RPBE//r2SCAN+rVV10 gives the reaction O-Hf(NEtMe)3* → O-HfH(NEtMe)2* + MeN=CHMe (β-hydride elimination; following O-H* + Hf(NEtMe)4 → O-Hf(NEtMe)3* + HNEtMe; the grafted Hf is bonded to one O and one OH of the surface) on silanol-terminated SiO₂(101) in the α-cristobalite structure, αOH = 4.9 OH/nm² (single silanols only) (surface cell area 1.63 nm²) (remark: not checked against measurements; the saddle may be that of another motion) a ΔE‡ of 1.61 eV, a barrier for the back reaction of the adsorbed products of 0.49 eV and an overall energy barrier including desorption (largest rise from any state to a later one) of 1.61 eV.

ωB97M-V//r2SCAN+rVV10 with a CCSD(T) cluster correction gives the etch step (*Si)2(*SiH)SiH + H2O(g) + H2O(g) → (*Si)(*SiH)SiH(OH) + *SiH + H2O(g) (H2O breaking the Si-Si back bond, with a second H2O as the proton's relay) on Si(100)-(2×1) passivated with one H per dimer atom (two per dimer) (surface unit cell of 1.18 nm²) (remark: r2SCAN+rVV10 missed its lab check on barriers) an activation energy Ea, referenced to the adsorbed state of 2.02 eV, a transition-state energy relative to the separated reactants of 1.38 eV, an ETS − E_products(ads) of 1.78 eV and an overall barrier including desorption (largest rise from any state to a later one) of 2.02 eV.